{"compound": "clean β-Si3N4(0001) surface", "system": "band of the rock of CH3 bonded to C (mixed with the rock of CH3 bonded to N; rock of CH2 bonded to C and N; the 2nd highest in wavenumber of 4 such; 3 modes per cell) at the reacting site after the step Hf(NEtMe)4 → Hf(NEtMe)3* + NEtMe*, A_cell = 1.5 nm²", "method": "r²SCAN+rVV10", "remark": "not checked against measurements; the product may have lower forms", "IR band intensity per simulation cell (electric field along the surface normal) [km/mol]": 2.0}
{"compound": "Zn replacing B next to a vacant N site in a free-standing h-BN monolayer", "method": "r²SCAN+rVV10", "most stable charge state for E_F at midgap [e]": 0.00}
{"compound": "O interstitial defect in a low-density amorphous InGaZnO4 network (4.75 g cm⁻³)", "system": "at a site where it rests at charge 0 as a peroxide ion, with O bonded to Ga at 1.86 Å, and O bonded to Zn at 1.97 Å, In at 2.14 Å, Fermi level at the conduction band minimum, against ½O2", "method": "HSE06", "remark": "a learned potential made the glass; not checked against measurements, and a related check on crystals missed; one site in one model", "E_form, charge state 0 [eV]": 0.89, "E_form, charge state -2 [eV]": -0.97}
{"compound": "gaseous Cu(triaz)", "system": "triaz: 1,3-diisopropyltriazenido", "method": "ωB97M-V//PBE0-D3(BJ)", "ground-state spin multiplicity": 1}
{"compound": "monoclinic HfO2 (P21/c) alloyed with La and W at 12.5% and 6.25% of the metal sites, respectively", "system": "zero pressure, one Hf26La4W2O64 SQS", "method": "r²SCAN+rVV10", "remark": "the monoclinic phase is strongly distorted", "mean static relative permittivity at constant strain": 26.7, "lowest principal static dielectric constant at constant strain": 17.8, "ε_2^S (static, ε_1^S ≤ ε_2^S ≤ ε_3^S, principal values)": 27.8, "largest principal low-frequency dielectric constant, clamped (fixed strain)": 34.4}
{"compound": "a-In–Ga–Zn–O with cation ratio In:Ga:Zn = 1:3:6", "system": "O atom (bonded to 2 Ga and 1 Zn; 3.38 Å from the defect) at an O vacancy holding two H (charge 0; as two H on metals; the missing O was bonded to 1 In, 1 Ga and 2 Zn; nearest metals Ga at 1.8 Å, Zn at 1.8 Å, Zn at 2.5 Å, In at 2.9 Å and Zn at 3.5 Å)", "method": "r2SCAN", "remark": "not checked against measurements; a learned potential made the glass; includes a lasting rearrangement of the glass; with the core hole its sign may differ", "O 1s binding energy shift without final-state effects, relative to the O average in the defect-free film [eV]": -0.30, "initial-state oxygen 1s core-electron binding energy minus that of the same atom without the defect [eV]": -0.22}
{"compound": "OH-terminated amorphous HfO2 (6.7 OH nm⁻²)", "system": "reaction O-H* + HfCp2Cl2 → O-Hf(C5H5)2Cl* + HCl (HfCp2Cl2 = dichlorobis(cyclopentadienyl)hafnium) at a full inhibitor layer of butanethiol (bound by BuSH + OH* → C4H9S* + H2O; 3.3 per nm²), less one molecule per cell,, slab cell with a surface area of 1.19 nm²", "method": "rev-vdW-DF2//r²SCAN+rVV10", "remark": "not checked against measurements; from a constrained structure, not a true saddle; one patch of a glass that a learned potential made", "transition-state energy relative to the separated reactants [eV]": -0.57, "activation barrier relative to the adsorbed state [eV]": 0.20, "TS energy on the inhibited surface relative to that on the uninhibited surface, each at its best site [eV]": -0.22}
{"compound": "OH-terminated amorphous SiO2 (4.1 OH nm⁻²)", "system": "tris(acetylacetonato)ruthenium adsorbed on a full inhibitor layer of acetic acid (bound by AcOH + OH* → C2H3O2* + H2O; 3.4 per nm²), slab cell with a surface area of 1.45 nm²", "method": "transition-state theory on HSE06-D3(BJ)//r²SCAN+rVV10", "remark": "not checked against measurements; crowded by its periodic images; one patch of a glass that a learned potential made; the slab has a lower form; with estimated vibrations", "Arrhenius activation energy of molecular desorption at 250 °C [eV]": 1.15, "common logarithm of k_des in s⁻¹ for the molecularly adsorbed species leaving intact at 150 °C": 5.6, "common logarithm of k_des in s⁻¹ for the molecularly adsorbed species leaving intact at 250 °C": 8.2, "common logarithm of k_des in s⁻¹ for the molecularly adsorbed species leaving intact at 350 °C": 10.0}